DFT results

| formula | system | theory | result |
|---|---|---|---|
| diamond cubic silicon | Au$_{\mathrm{Si}}$–Ga$_{\mathrm{Si}}$ center, charge -1, spin 1/2, about Cs symmetry, nucleus: Ga with 3 Si at 2.39 Å and 1 Au at 2.65 Å, part of the defect, 3.89 Å from the atom with the most spin | hybrid DFT (HSE06) | site spin magnetisation (Voronoi-cell integration) 0.008 electrons; s-orbital spin population in the atom's PAW sphere -0.001 electrons; integrated p spin density inside the atomic PAW sphere 0.004 electrons; d-orbital spin population in the atom's PAW sphere 0.006 electrons |
| 4H-silicon carbide | Pt$_{\mathrm{i}}$, 4H polytype, charge -1, spin 1/2, about C1 symmetry, nucleus: C with 4 Si at 1.81 to 1.89 Å, 1.81 Å from the atom with the most spin | r2SCAN on HSE06 geometries | site spin magnetisation (Voronoi-cell integration) 0.044 electrons |